harmonic transition-state theory on rev-vdW-DF2 gives the reaction MoO(acac)2(OH)* → MoO2(acac)2* + H* on Mo(321) (acac: acetylacetonate) (remark: this method missed its lab check on barriers; a lower minimum than the products' lies just after the saddle) a log10(k_rev/s⁻¹) at 300 °C, per site at unit coverages of 7.5.